Computed values

Task: estimate the HSE06-D3//r2SCAN+rVV10 result for HBr adsorbed on bare GaAs(110) (coverage 0.74 per nm², reacted: split into Br (on Ga) and H (on As), 1 Br-H bond opened) (remark: the same calculation in r2SCAN+rVV10 missed its lab check; other products may be lower).
Answer: reactive adsorption energy relative to the gas-phase molecule (negative = exothermic) -1.33 eV

Q: What does r2SCAN on r2SCAN+rVV10 geometries give for reacted Si2H6 (split into H5Si2 (on O) and H (on Si)) on dried amorphous SiO2, with strained, exposed Si and 1.4 free OH per nm² (coverage 0.69 per nm²) (remark: one small patch, and a learned potential made the glass; the surface is metastable, as it has a lower form; other products may be lower)?
A: The vacuum level with the adsorbate relative to that of the adsorbate-free surface is -0.17 eV.